Simulation summary

Crystal & Symmetry & Case & Theory & Remark & Surface energy σ [J/m^2] \\
\hline
Fe2Pd5 & C2/c & (001) face, film 10.5 angstroms in thickness & PBEsol & - & 2.04 \\
Y5Pd4In & P4/mmm & (110) surface, 7.4 Å film & r2SCAN & - & 1.10 \\
Ni2AuCu & P4mm & (110) face, film 7.7 angstroms in thickness & MACE-MPA-0 (machine-learned potential) & - & 1.54 \\
D024 TiPt3 & - & (0001) face, film 4.5 angstroms in thickness & optB88-vdW & doubtful: it includes the strain energy of another functional's geometry & 1.92 \\
Zr4FeCu3 & P4/mmm & (110) face, film 11.3 angstroms in thickness & PBEsol & - & 1.78 \\
Ba2SrAg & R3m & (11-20) face, film 6.8 angstroms in thickness & PET-MAD-S 1.6 (machine-learned potential) & - & 0.41 \\
YScO3 & R-3 & (10-11) face, film 18.2 angstroms in thickness & HSE03+SOC & doubtful: it includes the strain energy of another functional's geometry & 1.73 \\
Zr2Pt2AlBi & I-42d & (110) face, film 6.7 angstroms in thickness & HISS+SOC & doubtful: it includes the strain energy of another functional's geometry & 1.83 \\